amorphous multicomponent oxide with In, Ga and Zn cations in a mole ratio of 1:3:6, Zn atom (neighbours O at 1.89, 2.04 and 2.06 Å; H at 1.66 Å; nearest metal Zn at 2.68 Å; 1.66 Å from the defect) at an O vacancy holding one H (charge +1; as H on metal; the missing O was bonded to 4 Zn; nearest metals Zn at 2.0 Å, Zn at 2.0 Å, Zn at 2.9 Å, Zn at 2.9 Å and Zn at 3.3 Å) by r²SCAN ΔSCF (remark: not checked against measurements; a learned potential made the glass; without the cell's charged background, about 0.2 eV higher per unit of positive charge) => Zn 2p core-level shift (CLS) from the mean Zn binding energy in the pristine film 0.70 eV
amorphous In-Ga-Zn oxide (In:Ga:Zn = 1:1:2), Zn atom (neighbours O at 1.86, 1.89 and 1.96 Å; nearest metal Ga at 2.94 Å; 2.38 Å from the defect) at an O vacancy (charge +2; the missing O was bonded to 1 In and 2 Zn; nearest metals Zn at 2.0 Å, Zn at 2.4 Å, In at 2.7 Å, Ga at 3.1 Å and Ga at 3.5 Å) by r²SCAN ΔSCF (remark: not checked against measurements; a learned potential made the glass; without the cell's charged background, about 0.2 eV higher per unit of positive charge) => Zn 2p core-level shift (CLS) from the mean Zn binding energy in the pristine film 0.97 eV
amorphous Ga-Zn oxide (Ga:Zn = 1:5), Zn atom (neighbours O at 1.92, 1.95 and 1.96 Å; H at 1.57 Å; nearest metal Zn at 2.93 Å; 1.57 Å from the defect) at interstitial H (charge -1; as H on metal; nearest metals Zn at 1.6 Å, Zn at 1.7 Å, Zn at 2.8 Å, Zn at 3.1 Å and Zn at 3.2 Å) by HSE06 ΔSCF on r²SCAN geometries (remark: not checked against measurements; a learned potential made the glass; usually not the lowest form at this charge; includes a lasting rearrangement of the glass; without the cell's charged background, about 0.2 eV higher per unit of positive charge) => Zn 2p core-level shift (CLS) from the mean Zn binding energy in the pristine film -0.42 eV
amorphous multicomponent oxide with In, Ga and Zn cations in a mole ratio of 2:1:2, Zn atom (neighbours O at 1.87, 1.94 and 2.01 Å; H at 1.62 Å; nearest metal Zn at 2.70 Å; 1.62 Å from the defect) at an O vacancy holding two H (charge 0; as two H on metals; the missing O was bonded to 2 In and 1 Zn; nearest metals Zn at 2.0 Å, In at 2.1 Å, Zn at 2.9 Å, In at 3.1 Å and Zn at 3.4 Å) by HSE06 ΔSCF on r²SCAN geometries (remark: not checked against measurements; a learned potential made the glass; includes a lasting rearrangement of the glass) => Zn 2p core-level shift (CLS) from the mean Zn binding energy in the pristine film -0.12 eV
amorphous Al2O3 film on amorphous InGaZn4O7, Zn atom (bonded to 3 O at 1.91 to 1.97 Å and 1 F at 2.07 Å; bonded to the added F; 1.5 Å into the amorphous InGaZn4O7 from the interface) at an O vacancy with added F (charge +1; 0.3 Å into the amorphous Al2O3 from the interface) in a stack by PBEsol ΔSCF on HSE06 geometries (remark: atoms' shifts narrowly missed their lab check; one small model of the interface) => ΔEB(Zn 2p) referenced to the average line position inside the a-InGaZn4O7 layer without the defect 0.73 eV, initial-state contribution to the Zn 2p core-level shift relative to the mean line position inside defect-free amorphous InGaZn4O7 0.56 eV, final-state shift ΔEFS(Zn 2p) vs. the mean line inside a-InGaZn4O7 without the defect 0.17 eV
amorphous multicomponent oxide with In, Ga and Zn cations in a mole ratio of 1:2:1, metal atom (of those within 4 Å) whose 1s level changes most at interstitial H (charge +1) by LAK ΔSCF on r²SCAN geometries (remark: not checked against measurements; a learned potential made the glass; without the cell's charged background, about 0.2 eV higher per unit of positive charge; some sites include a lasting rearrangement of the glass) => Zn 2p core-level binding energy shift relative to the Zn average in the defect-free film (maximum over 13 sites where the atom is Zn) 0.97 eV
amorphous Ga-Zn oxide (Ga:Zn = 1:1), Zn atom (neighbours O at 1.86, 1.90, 1.99 and 2.21 Å; nearest metal Zn at 2.68 Å; 2.4 Å from the defect) at interstitial H (charge +1; as a hydroxyl; nearest metals Zn at 2.4 Å, Zn at 2.4 Å, Zn at 2.4 Å, Zn at 2.7 Å and Ga at 2.7 Å) by r²SCAN ΔSCF (remark: not checked against measurements; a learned potential made the glass; without the cell's charged background, about 0.2 eV higher per unit of positive charge) => Zn 2p core-level shift (CLS) from the mean Zn binding energy in the pristine film 0.23 eV
InGaZnO4 (amorphous), Zn atom (neighbours O at 1.99, 2.03, 2.06 and 2.08 Å; H at 1.73 Å; nearest metal In at 2.93 Å; 1.73 Å from the defect) at an O vacancy with one H 2.7 Å away (charge -1; as H on metal; the missing O was bonded to 1 In and 2 Zn; the metals nearest to the vacant site are Zn at 1.2 Å, Zn at 1.8 Å, In at 2.3 Å, Ga at 2.9 Å and Ga at 2.9 Å) by LAK ΔSCF on r²SCAN geometries (remark: not checked against measurements; a learned potential made the glass; metals trap two of the electrons, and in HSE06 such forms are almost never as stable as charge +1; without the cell's charged background, about 0.2 eV higher per unit of positive charge) => Zn 2p core-level shift (CLS) from the mean Zn binding energy in the pristine film -0.11 eV
amorphous Ga-Zn-O with Ga:Zn = 1:2, Zn atom (with a share of the trapped electrons; neighbours O at 1.94, 1.99 and 2.11 Å; nearest metal Ga at 2.40 Å; 1.74 Å from the defect) at an O vacancy with one H 3.8 Å away (charge -1; as H on metal; the missing O was bonded to 2 Ga and 1 Zn; the metals nearest to the vacant site are Zn at 1.7 Å, Ga at 1.8 Å, Zn at 2.1 Å, Zn at 2.4 Å and Zn at 2.8 Å) by r²SCAN ΔSCF (remark: not checked against measurements; a learned potential made the glass; metals trap two of the electrons, and in HSE06 such forms are almost never as stable as charge +1; without the cell's charged background, about 0.2 eV higher per unit of positive charge) => Zn 2p core-level shift (CLS) from the mean Zn binding energy in the pristine film -0.21 eV
amorphous In-Zn oxide (In:Zn = 1:3), Zn atom (neighbours O at 2.03, 2.04, 2.18 and 2.44 Å; H at 1.63 Å; nearest metal Zn at 3.00 Å; 1.63 Å from the defect) at two interstitial H from a split H2 (charge 0; as one H on metal and a hydroxyl; the metals nearest to either H are Zn at 1.6 Å, Zn at 2.3 Å, Zn at 2.4 Å, Zn at 2.4 Å and Zn at 2.6 Å) by HSE06 ΔSCF on r²SCAN geometries (remark: not checked against measurements; a learned potential made the glass) => Zn 2p core-level shift (CLS) from the mean Zn binding energy in the pristine film 0.18 eV
amorphous multicomponent oxide with In, Ga and Zn cations in a mole ratio of 1:4:1, Zn atom (neighbours O at 1.90, 1.95, 2.01, 2.24 and 2.33 Å; nearest metal Ga at 2.83 Å), defect-free, quenched sample 8 by LAK ΔSCF on r²SCAN geometries (remark: not checked against measurements; a learned potential made the glass) => Zn 2p core-level shift (CLS) from the mean Zn binding energy in the pristine film -0.46 eV
amorphous InGaZnO4 with an amorphous SiO2 overlayer (model #2), Zn atom (bonded to 4 O at 1.90 to 2.09 Å; 3.2 Å from the defect's centre; 1.8 Å into the amorphous InGaZnO4 from the interface) at an O vacancy with added F (charge +1; 4.0 Å into the amorphous InGaZnO4 from the interface) in a stack by PBEsol ΔSCF on HSE06 geometries (remark: atoms' shifts narrowly missed their lab check; one small model of the interface; includes a wider rearrangement of the stack; atoms move off their sites) => Zn 2p core-level shift relative to the same atom in the defect-free structure -0.02 eV, ΔEB^initial(Zn 2p) vs. the same atom without the defect -0.06 eV, final-state term of ΔEB(Zn 2p) relative to the same atom in the defect-free model 0.04 eV
amorphous In-Ga-Zn oxide (In:Ga:Zn = 3:1:1), Zn atom (neighbours O at 1.97, 2.00 and 2.01 Å; H at 1.67 Å; nearest metal Zn at 3.29 Å; 1.67 Å from the defect) at an O vacancy holding two H (charge 0; as two H on metals; the missing O was bonded to 3 In and 1 Zn; nearest metals In at 2.1 Å, In at 2.1 Å, Zn at 2.3 Å, In at 2.5 Å and Zn at 2.9 Å) by HSE06 ΔSCF on r²SCAN geometries (remark: not checked against measurements; a learned potential made the glass) => Zn 2p core-level shift (CLS) from the mean Zn binding energy in the pristine film -0.04 eV
amorphous multicomponent oxide with In, Ga and Zn cations in a mole ratio of 5:1:3, Zn atom (neighbours O at 1.96, 1.97 and 2.01 Å; H at 1.66 Å; nearest metal Zn at 2.75 Å; 1.66 Å from the defect) at an O vacancy holding one H (charge -1; as H on metal; the missing O was bonded to 2 In and 2 Zn; nearest metals Zn at 1.7 Å, Zn at 2.0 Å, In at 2.3 Å, In at 2.4 Å and Ga at 3.5 Å) by r²SCAN ΔSCF (remark: not checked against measurements; a learned potential made the glass; it may ionize in a larger cell; metals trap two of the electrons, and in HSE06 such forms are almost never as stable as charge +1; without the cell's charged background, about 0.2 eV higher per unit of positive charge) => Zn 2p core-level shift (CLS) from the mean Zn binding energy in the pristine film 0.69 eV
amorphous In-Zn-O with In:Zn = 1:2, Zn atom (neighbours O at 1.98, 2.01 and 2.02 Å; H at 1.63 Å; nearest metal Zn at 2.68 Å; 1.63 Å from the defect) at an O vacancy holding one H (charge +1; as H on metal; the missing O was bonded to 3 Zn; nearest metals Zn at 1.7 Å, Zn at 1.8 Å, Zn at 2.7 Å, Zn at 2.9 Å and Zn at 3.2 Å) by r²SCAN ΔSCF (remark: not checked against measurements; a learned potential made the glass; without the cell's charged background, about 0.2 eV higher per unit of positive charge) => Zn 2p core-level shift (CLS) from the mean Zn binding energy in the pristine film 0.71 eV
amorphous In-Ga-Zn oxide (In:Ga:Zn = 4:1:1), Zn atom (neighbours O at 1.98, 1.98, 2.03 and 2.05 Å; nearest metal Zn at 3.04 Å; 2.46 Å from the defect) at an O vacancy (charge +2; the missing O was bonded to 3 In and 2 Zn; nearest metals In at 2.3 Å, Zn at 2.5 Å, In at 2.5 Å, Zn at 2.5 Å and In at 2.6 Å) by LAK ΔSCF on r²SCAN geometries (remark: not checked against measurements; a learned potential made the glass; includes a lasting rearrangement of the glass; without the cell's charged background, about 0.2 eV higher per unit of positive charge) => Zn 2p core-level shift (CLS) from the mean Zn binding energy in the pristine film 0.19 eV
amorphous multicomponent oxide with In, Ga and Zn cations in a mole ratio of 1:3:2, Zn atom (with a share of the trapped electrons; neighbours O at 1.94 and 1.98 Å; nearest metal Zn at 2.43 Å; 3.74 Å from the defect) at an O vacancy holding one H (charge -1; as H on metal; the missing O was bonded to 2 Ga and 2 Zn; nearest metals Ga at 1.8 Å, Zn at 2.2 Å, Ga at 2.4 Å, Zn at 3.3 Å and Ga at 3.6 Å) by HSE06 ΔSCF on r²SCAN geometries (remark: not checked against measurements; a learned potential made the glass; metals trap two of the electrons, and in HSE06 such forms are almost never as stable as charge +1; without the cell's charged background, about 0.2 eV higher per unit of positive charge) => Zn 2p core-level shift (CLS) from the mean Zn binding energy in the pristine film 0.34 eV
amorphous In-Zn-O with In:Zn = 1:5, Zn atom (neighbours O at 1.94, 2.00 and 2.02 Å; H at 1.61 Å; nearest metal In at 2.85 Å; 1.61 Å from the defect) at an O vacancy with one H 4.0 Å away (charge -1; as H on metal; the missing O was bonded to 4 Zn; the metals nearest to the vacant site are In at 1.9 Å, Zn at 2.0 Å, Zn at 2.0 Å, Zn at 2.0 Å and In at 3.2 Å) by LAK ΔSCF on r²SCAN geometries (remark: not checked against measurements; a learned potential made the glass; it may ionize in a larger cell; metals trap two of the electrons, and in HSE06 such forms are almost never as stable as charge +1; without the cell's charged background, about 0.2 eV higher per unit of positive charge) => Zn 2p core-level shift (CLS) from the mean Zn binding energy in the pristine film -0.11 eV